An O atom (bonded to 2 In and 1 Ga at 1.83 to 2.11 Å) in InGaZnO4 (amorphous) (quenched structure 1, no defects) was studied in r2SCAN with semicore states (remark: such values missed their lab check; a learned potential made the glass), where its ¹⁷O NMR quadrupolar coupling parameter C_Q equals 5.64 MHz.